Simulation summary

* CdHg3Zn2Te6 (No. 6), neutral mercury vacancy (V(Hg)) (site 2 of 3), 24-atom supercell, referenced to the pure elements: PET-OMAD-S (machine-learned potential) formation energy 1.52 eV
* ordered Ba0.5Sr0.5Te (No. 160), (11-20) face, film 7.0 angstroms in thickness: hybrid DFT (HSE06) mean distance to the nearest neighbour 3.249 Å, distance between the film's outermost nuclei 4.788 Å, shortest distance between two atoms 3.187 Å
* Fr2AgAuCl6 (No. 139), (100) face, film 10.9 angstroms in thickness: DFT (r2SCAN) surface energy 0.16 J/m²
* Ga2AlAsTe3 (No. 8), (010) face, film 6.1 angstroms in thickness: DFT (PBEsol) (remark: doubtful) work function 4.58 eV
* ScTi7Mo2Al6 (No. 5): PET-OMAD-S (machine-learned potential) shear modulus (Hill average) 46.32 GPa, Young's modulus (Hill average) 123.1 GPa, highest zone-centre vibration of the computed cell 373.1 cm⁻¹, energy of mixing from Sc4MoAl3 and Ti4MoAl3 in the I4/mmm structure 3.440 meV/atom, Poisson's ratio (Hill average) 0.328, longitudinal speed of sound in a polycrystal 6.158 km/s
* LaPtPdIn, (10-10) film, ~8 Å thick, outermost La replaced by Lu: DFT (PBEsol) mean distance to the nearest neighbour 2.695 Å, height between the outermost atoms 6.198 Å, distance from a replaced site to the nearest atom of the rest of the film 2.690 Å
* Mn3Pt2Ni5 (No. 47), (110) face, film 6.3 angstroms in thickness: DFT (r2SCAN) work function 4.71 eV
* SrAgBi (No. 216), (110) face, film 12.5 angstroms in thickness: HISS+SOC ionization energy 3.70 eV
* Li3HTeO4 (No. 11), neutral lithium-on-tellurium antisite defect (Li(Te)), 36 atoms/cell: r2SCAN+D3(BJ) net spin moment of the cell 3 μB, largest spin moment on one atom 0.929 μB
* BaAu4As2 (C2/m), (100) surface, 12.0 Å film: AM05 (remark: doubtful: it includes the strain energy of another functional's geometry) surface energy 0.70 J/m²
* Ga2Al4N5P (No. 156), neutral aluminum vacancy (V(Al)) (site 3 of 4), 36 atoms/cell: BLYP density of states within about 0.4 eV of the Fermi level 0.163 states/eV per atom
* CaCo3B2 (No. 191), lutetium atom occupying a calcium lattice site (Lu(Ca)), 1 of 6 replaced: DFT (r2SCAN) density of states within about 0.4 eV of the Fermi level 0.403 states/eV per atom